Simulation summary

When ordered Si₀.₅Ge₀.₁₂₅Sn₀.₃₇₅ [Amm2, #38] is calculated with HSE06 (remark: without LO-TO splitting), the ω_max(Γ) is 447 cm⁻¹.